diamond cubic Si (space group Fd$\bar{3}$m, No. 227), vacancy–Li defect pair ($\mathrm{Va_{Si}}$–$\mathrm{Li_{i}}$), charge +1, spin 1, about Cs symmetry, nucleus: Si with 4 Si at 2.36 to 2.37 Å, 3.68 Å from the atom with the most spin, mean of 2 alike / HSE06 / net unpaired spin inside the atomic Voronoi polyhedron: 0.037 electrons / s-orbital spin population in the atom's PAW sphere: 0.003 electrons / N$_p$↑ − N$_p$↓ in the atom's PAW sphere: 0.014 electrons / d-projected spin magnetization within the atom's PAW sphere: 0.001 electrons